Ca$_3$AlP$_3$ in Pnma, orthorhombic, Al-on-Ca antisite defect (Al$_{\mathrm{Ca}}$), Wyckoff 4c, x = 0.27, y = 0.25, z = 0.29 by r2SCAN with HSE06 band edges => ε(+/0) − E$_v$ 1.54 eV, E$_c$ − ε(+/0) 0.02 eV
BaGeTeO$_6$ in P$\bar{6}$c2, hexagonal, K substituting for Ba (K$_{\mathrm{Ba}}$) by r2SCAN with HSE06 band edges => ε(0/-) − E$_v$ 1.16 eV, E$_c$ − ε(0/-) 3.79 eV
cubic yttrium(III) oxide in Ia$\bar{3}$, cubic, Au in an interstitial position (Au$_{\mathrm{i}}$) by r2SCAN with HSE06 band edges (remark: further charges may be stable) => ε(4+/3+) − E$_v$ 0.30 eV, E$_c$ − ε(4+/3+) 5.35 eV, ε(3+/2+) − E$_v$ 1.20 eV, E$_c$ − ε(3+/2+) 4.45 eV
wurtzite gallium(III) nitride in P6$_3$mc, hexagonal, Fe substituting for Ga neighboring Sn substituting for Ga (Fe$_{\mathrm{Ga}}$–Sn$_{\mathrm{Ga}}$) by DFT (r2SCAN) => ε(+/0) − E$_v$ 1.99 eV
SrMgB$_2$O$_5$ in P2$_1$/c, monoclinic, Li substituting for Mg (Li$_{\mathrm{Mg}}$) by hybrid DFT (HSE06) (remark: further charges may be stable) => ε(0/-) − E$_v$ 0.94 eV, E$_c$ − ε(0/-) 5.68 eV
baddeleyite (zirconium oxide), Ca substituting for Zr neighboring La substituting for Zr (Ca$_{\mathrm{Zr}}$–La$_{\mathrm{Zr}}$) by hybrid DFT (HSE06) (remark: the host may rearrange around Ca_Zr–La_Zr(-1)) => ε(-/3-) − E$_v$ 1.73 eV, E$_c$ − ε(-/3-) 3.48 eV
cubic zirconium oxysulfide, Zr interstitial (Zr$_{\mathrm{i}}$) by hybrid DFT (HSE06) => ε(4+/3+) − E$_v$ 0.97 eV, E$_c$ − ε(4+/3+) 2.57 eV, ε(3+/2+) − E$_v$ 1.74 eV, E$_c$ − ε(3+/2+) 1.80 eV, ε(2+/+) − E$_v$ 2.64 eV, E$_c$ − ε(2+/+) 0.90 eV
silver(I) fluorosulfate in P2$_1$, monoclinic, Ag vacancy (V$_{\mathrm{Ag}}$), 2a site at (0.21, 0, 0.19) by r2SCAN with HSE06 band edges (remark: further charges may be stable; Its formation energy is below zero at every Fermi level, so either the crystal takes up this defect in bulk, or a competing phase that would limit it isn't listed) => ε(0/-) − E$_v$ 1.74 eV, E$_c$ − ε(0/-) 2.66 eV
MgZn$_7$Se$_8$ in F$\bar{4}$3m, cubic, Zn-on-Se antisite defect (Zn$_{\mathrm{Se}}$), Wyckoff position 16e at (0.63, 0.63, 0.63) by r2SCAN with HSE06 band edges => ε(2+/+) − E$_v$ 1.33 eV, E$_c$ − ε(2+/+) 1.16 eV, ε(+/0) − E$_v$ 1.59 eV, E$_c$ − ε(+/0) 0.90 eV, ε(0/-) − E$_v$ 2.19 eV, E$_c$ − ε(0/-) 0.30 eV
beta-beryllia, Co substituting for Be (Co$_{\mathrm{Be}}$) by r2SCAN with HSE06 band edges => ε(-/2-) − E$_v$ 8.07 eV, E$_c$ − ε(-/2-) 1.06 eV, ε(2-/3-) − E$_v$ 8.70 eV, E$_c$ − ε(2-/3-) 0.44 eV
kyawthuite (bismuth antimonate), Sm substituting for Bi (Sm$_{\mathrm{Bi}}$) by r2SCAN with HSE06 band edges (remark: further charges may be stable; 4f levels left out) => ε(0/2-) − E$_v$ 4.20 eV, E$_c$ − ε(0/2-) 0.10 eV
Ag3P11 in Cm, C on P's site, site 4b at 0.33 0.28 0.27 by hybrid DFT (HSE06) => ε(0/-) − E$_v$ 0.04 eV, E$_c$ − ε(0/-) 1.40 eV
ε-silver vanadium oxide, W substituting for vanadium (W$_{\mathrm{V}}$), atomic position 4i: 0.15, 0, 0.15 by hybrid DFT (HSE06) => ε(+/0) − E$_v$ 1.87 eV, E$_c$ − ε(+/0) 0.03 eV
AgIr(SO$_4$)$_2$ in C2/m, monoclinic, Ir interstitial (Ir$_{\mathrm{i}}$) by hybrid DFT (HSE06) => ε(3+/0) − E$_v$ 0.29 eV, E$_c$ − ε(3+/0) 3.33 eV, ε(0/-) − E$_v$ 3.11 eV, E$_c$ − ε(0/-) 0.51 eV
BeCdGe2P4 in I-4, Ge vacancy, site 2b at 0 0 0.5 by hybrid DFT (HSE06) (remark: further charges may be stable) => ε(2+/0) − E$_v$ 0.10 eV, E$_c$ − ε(2+/0) 1.61 eV
Ca$_2$Mg$_2$GeSi in P4mm, tetragonal, Li substituting for Ca (Li$_{\mathrm{Ca}}$), Wyck. 1b, frac. coords. 0.5 0.5 0.31 by r2SCAN with HSE06 band edges => ε(0/-) − E$_v$ 0.01 eV, E$_c$ − ε(0/-) 0.48 eV